First-principles data

r²SCAN gives tetragonal Fe₄Co₇Pt₃ (No. 99) an a of 2.806 angstrom and a unit-cell edge length c of 21.71 angstrom.
rMS-RPBEl gives H6Cu3NiO6Cl2 (R-3m) a highest spin magnetic moment among all atomic sites of 1.670 μ_B.
HSE12 gives the (1 0 0) facet of monoclinic Ir₂Sn₃ (No. 15) (9.9 Å slab) an electronic DOS in a window of about ±0.2 eV centered on the Fermi energy of 0.257 states/eV per atom.
rVV10 predicts that rhombohedral As₃SeS₂Cl₃ (No. 146) has a volumetric mass density of 3.704 g cm⁻³, a nearest-neighbor distance averaged over all atoms of 2.603 angstrom, an a of 6.425 angstrom, a unit-cell edge length c of 17.84 angstrom, a Se–neighbour distance averaged over the 3 closest atoms of 2.637 angstrom and a S–neighbour distance averaged over the 3 closest atoms of 2.511 angstrom.
HSE gives Sc substituting for La in LaFe (R-3m) (1 in 14) an electronic DOS in a window of about ±0.4 eV centered on the Fermi energy of 0.728 states/eV per atom, a spin polarisation near the Fermi level of -19.10 %, a total magnetization of the cell of 26.39 μ_B and a highest spin magnetic moment among all atomic sites of 2.739 μ_B.
LDA predicts that Be substituting for Al (site 1 of 2) in D022 TaAl3 (I4/mmm) (6.67% Be) has an electronic DOS in a window of about ±0.4 eV centered on the Fermi energy of 0.221 states/eV per atom.
MACE-MPA-0 (machine-learned potential) predicts that trigonal HfNiAuAl (No. 164) has an enthalpy of formation of -0.59 eV per atom.
vdW-DF2 gives the neutral La_Pd defect in orthorhombic La₃Pd (No. 63) (24-atom simulation cell, Pd-rich chemical potentials) (remark: doubtful: it includes the strain energy of another functional's geometry) a formation enthalpy of 3.80 eV.